Computed values

scandium silver selenide (ScAgSe$_{2}$) in P2$_{1}$2$_{1}$2$_{1}$, no. 19, (001) face, 13.1 Å slab
functional: r²SCAN+SOC
VBM depth below vacuum: 6.07 eV